Simulation summary

| formula | system | method | remark | result |
|---|---|---|---|---|
| slab model of the tetragonal HfO2 (112) surface (P42/nmc, free-standing, 8 cation layers) | indexed with a = 3.6 Å, b = 3.6 Å, c = 5.2 Å, clean slab biaxially strained by -3% | r2SCAN+rVV10 | not checked against measurements; it may have no barrier to the lower form; only metastable | average metal–oxygen bond distance for surface O bonded to 2 cations 2.04 Å; average Bader charge on surface O atoms bonded to 2 cations -1.26 e; average metal–oxygen bond distance for surface O bonded to 3 cations 2.12 Å; average Bader charge on surface O atoms bonded to 3 cations -1.30 e |
| freestanding (001)-oriented Hf0.5Zr0.5O2 thin film 3 cation layers thick, cut from the ferroelectric orthorhombic Pca2_1 phase | polar axis c, Hf and Zr in alternate planes, 1×2 cell, with 1 × (O²⁻ added on the positive face and O²⁻ taken off on the negative face) per 53 Å² cell, faces named by its polarization as cut | r2SCAN+rVV10 | not checked against measurements; the film left that phase as it relaxed, and what it became depends on the search | mean cation–O bond length for 2-coordinate O on the positively polarized surface 1.96 Å; average Bader charge of O_2c on the P+ surface -1.23 e; mean cation–O bond length for 3-coordinate O on the positively polarized surface 2.14 Å; average Bader charge of O_3c on the P+ surface -1.35 e |
| freestanding (111)-oriented ZrO2 thin film 4 cation layers thick, cut from the ferroelectric orthorhombic Pca2_1 phase | polar axis along c, 1×2 supercell, 1 O²⁻ transferred from the negative to the positive surface per 92 Å² | r2SCAN+rVV10 | not checked against measurements | average metal–oxygen bond distance for O bonded to 2 cations at the negatively poled surface 2.03 Å; mean atoms-in-molecules (AIM) charge per O atom bonded to 2 cations at the negative (P−) polar face -1.29 e; average metal–oxygen bond distance for O bonded to 3 cations at the negatively poled surface 2.16 Å; mean atoms-in-molecules (AIM) charge per O atom bonded to 3 cations at the negative (P−) polar face -1.34 e; average metal–oxygen bond distance for O bonded to 4 cations at the negatively poled surface 2.19 Å; mean atoms-in-molecules (AIM) charge per O atom bonded to 4 cations at the negative (P−) polar face -1.35 e |